| compound | system | method | remark | log10 of the equilibrium fractional coverage by the intact molecule, ignoring reactions (250 °C) |
|---|---|---|---|---|
| methylated amorphous SiO2 as a model for SiOCH, with 2.8 Si–CH3 nm⁻² and 1.4 OH nm⁻² | pyrrole adsorbed, supercell area 1.45 nm², p_gas = 10 Pa | transition-state theory on ωB97M-V//r2SCAN+rVV10 | not checked against measurements; one patch of a glass that a learned potential made; the slab may have a lower form | -5.9 |